Computed values

[CCSD(T)//ωB97X-D3(BJ)] gas-phase ion-pair formation e⁻ + MoCl(NMe2) → MoCl⁺ + NMe2⁻ + e⁻ (remark: not checked against measurements): thermochemical threshold energy at 0 K = 10.79 eV
[PBE0-D3(BJ)//ωB97X-D3(BJ)] dissociative ionization of gaseous HNO3 into NO3 + H⁺ + 2 e⁻ by electron impact, parent molecule: nitric acid: thermochemical threshold energy at 0 K = 17.80 eV
[ωB97M-V//ωB97X-D3(BJ)] the gas-phase dissociative electron attachment e⁻ + MnCp(OH) → MnCp⁻ + OH (remark: not checked against measurements): thermochemical threshold energy at 0 K = 3.49 eV
[ωB97M-V//ωB97X-D3(BJ)] the gas-phase dissociative ionization e⁻ + Al(CF3)2 → Al(CF3) + CF3⁺ + 2 e⁻ (remark: not checked against measurements): thermochemical threshold energy at 0 K = 10.44 eV
[PBE0-D3(BJ)//ωB97X-D3(BJ)] the gas-phase ion-pair formation e⁻ + GeHI3 → GeI3⁺ + H⁻ + e⁻ (remark: not checked against measurements): thermochemical threshold energy at 0 K = 9.84 eV
[B2GP-PLYP-D3(BJ)//ωB97X-D3(BJ)] gas-phase dissociative electron attachment e⁻ + MoCp(OMe) → Mo(OMe)⁻ + Cp (remark: not checked against measurements): thermochemical threshold energy at 0 K = 3.85 eV
[r²SCAN-D4//ωB97X-D3(BJ)] the gas-phase dissociative ionization e⁻ + ZrCl2(NMe2) → ZrCl(NMe2) + Cl⁺ + 2 e⁻ (remark: not checked against measurements; a ground state's spin is unsure): thermochemical threshold energy at 0 K = 18.45 eV
[ωB97M-V//ωB97X-D3(BJ)] the gas-phase dissociative ionization e⁻ + Hf(NMe2)2(OMe) → Hf(NMe2)(OMe) + NMe2⁺ + 2 e⁻ (remark: not checked against measurements; a ground state's spin is unsure; the ion is taken intact, though it has a lower isomer): thermochemical threshold energy at 0 K = 12.45 eV
[B2GP-PLYP-D3(BJ)//ωB97X-D3(BJ)] gas-phase dissociative ionization e⁻ + Sn(CH2Ph)Cl3 → SnCl3⁺ + CH2Ph + 2 e⁻ (remark: not checked against measurements; spin-contaminated): thermochemical threshold energy at 0 K = 11.27 eV
[PBE0-D3(BJ)//ωB97X-D3(BJ)] dissociative electron attachment to gas-phase GaH2(PH3) yielding GaH(PH3)⁻ + H (remark: not checked against measurements): thermochemical threshold energy at 0 K = 1.65 eV
[PBE0-D3(BJ)//ωB97X-D3(BJ)] dissociative electron attachment to gas-phase TiI yielding I⁻ and Ti (remark: not checked against measurements; a ground state's spin is unsure): thermochemical threshold energy at 0 K = 0.37 eV
[r²SCAN-D4//ωB97X-D3(BJ)] the gas-phase dissociative ionization e⁻ + RhF(OH) → RhF + OH⁺ + 2 e⁻ (remark: not checked against measurements; an electronic state is unsure): thermochemical threshold energy at 0 K = 16.56 eV
[r²SCAN-D4//ωB97X-D3(BJ)] the gas-phase ion-pair formation e⁻ + Si(SH)3 → Si(SH)2⁺ + SH⁻ + e⁻ (remark: not checked against measurements): thermochemical threshold energy at 0 K = 8.38 eV
[B2GP-PLYP-D3(BJ)//ωB97X-D3(BJ)] the gas-phase dissociative ionization e⁻ + B(vinyl)Cl2 → B(vinyl)Cl + Cl⁺ + 2 e⁻ (remark: not checked against measurements): thermochemical threshold energy at 0 K = 18.03 eV
[ωB97M-V//ωB97X-D3(BJ)] dissociative electron attachment to gas-phase SiBrI yielding SiBr⁻ + I (remark: not checked against measurements): thermochemical threshold energy at 0 K = 1.64 eV
[B2GP-PLYP-D3(BJ)//ωB97X-D3(BJ)] gas-phase dissociative ionization e⁻ + Hhfac → CF3C(O)CHC(CF2)OH⁺ + F + 2 e⁻, parent molecule: hexafluoroacetylacetone (enol) (remark: this method's mean absolute error is over its lab check's limit): thermochemical threshold energy at 0 K = 13.26 eV
[ωB97M-V//ωB97X-D3(BJ)] dissociative electron ionisation of an isolated AsH2(OH) molecule into AsH2⁺, neutral OH and 2 outgoing electrons (remark: not checked against measurements): thermochemical threshold energy at 0 K = 12.55 eV
[CCSD(T)//ωB97X-D3(BJ)] gas-phase dissociative electron attachment e⁻ + Al(SiMe3)Cl → AlCl⁻ + SiMe3 (remark: not checked against measurements): thermochemical threshold energy at 0 K = 0.91 eV
[PBE0-D3(BJ)//ωB97X-D3(BJ)] electron-impact cracking of GeF3Cl gas to GeF3⁺ + Cl + 2e⁻ (remark: not checked against measurements): thermochemical threshold energy at 0 K = 14.08 eV
[ωB97M-V//ωB97X-D3(BJ)] the gas-phase ion-pair formation e⁻ + TiCp(NH2)3 → TiCp(NH2)2⁺ + NH2⁻ + e⁻ (remark: not checked against measurements): thermochemical threshold energy at 0 K = 8.70 eV
[PBE0-D3(BJ)//ωB97X-D3(BJ)] RuH2(CO)2⁺ (isomerized) + CO + 2e⁻ channel in electron-impact ionization of gas-phase RuH2(CO)3 (remark: not checked against measurements): thermochemical threshold energy at 0 K = 9.87 eV
[ωB97M-V//ωB97X-D3(BJ)] gas-phase dissociative electron attachment e⁻ + GaH2(OSiMe3) → GaH2⁻ + OSiMe3 (remark: not checked against measurements): thermochemical threshold energy at 0 K = 3.54 eV
[B2GP-PLYP-D3(BJ)//ωB97X-D3(BJ)] the gas-phase dissociative ionization e⁻ + Ir(CO)(NH3) → Ir(CO) + NH3⁺ + 2 e⁻ (remark: not checked against measurements): thermochemical threshold energy at 0 K = 11.88 eV
[B2GP-PLYP-D3(BJ)//ωB97X-D3(BJ)] gas-phase dissociative ionization e⁻ + SiEt2Cl2 → SiEtCl2 + C2H5⁺ + 2 e⁻ (remark: not checked against measurements): thermochemical threshold energy at 0 K = 11.82 eV
[PBE0-D3(BJ)//ωB97X-D3(BJ)] the gas-phase dissociative electron attachment e⁻ + SiH3(dmae) → SiH2(dmae) + H⁻, dmae: 2-dimethylaminoethoxo (remark: not checked against measurements): thermochemical threshold energy at 0 K = 3.02 eV
[r²SCAN-D4//ωB97X-D3(BJ)] the gas-phase dissociative ionization e⁻ + SiCl3(StBu) → SiCl2(StBu)⁺ + Cl + 2 e⁻ (remark: not checked against measurements): thermochemical threshold energy at 0 K = 11.37 eV
[r²SCAN-D4//ωB97X-D3(BJ)] gas-phase ion-pair formation e⁻ + SiF4(NHMe2) → SiF3(NHMe2)⁺ + F⁻ + e⁻ (remark: not checked against measurements): thermochemical threshold energy at 0 K = 8.54 eV
[PBE0-D3(BJ)//ωB97X-D3(BJ)] gas-phase dissociative ionization e⁻ + ZnMe(hfac) → Zn(hfac) + CH3⁺ + 2 e⁻, hfac: hexafluoroacetylacetonato (remark: not checked against measurements): thermochemical threshold energy at 0 K = 13.07 eV
[r²SCAN-D4//ωB97X-D3(BJ)] the gas-phase dissociative ionization e⁻ + ClO → O⁺ + Cl + 2 e⁻ (remark: not checked against measurements): thermochemical threshold energy at 0 K = 16.64 eV
[CCSD(T)//ωB97X-D3(BJ)] gas-phase electron-impact dissociative ionization B(GeH3)Cl2 + e⁻ → GeH3⁺ + BCl2 + 2e⁻ (remark: not checked against measurements): thermochemical threshold energy at 0 K = 11.46 eV
[CCSD(T)//ωB97X-D3(BJ)] gas-phase dissociative electron attachment e⁻ + ScH(OMe)2 → Sc(OMe)2 + H⁻ (remark: not checked against measurements): thermochemical threshold energy at 0 K = 2.38 eV
[r²SCAN-D4//ωB97X-D3(BJ)] gas-phase ion-pair formation e⁻ + AlBr3(OMe2) → AlBr3⁻ + Me2O⁺ + e⁻ (remark: not checked against measurements): thermochemical threshold energy at 0 K = 9.12 eV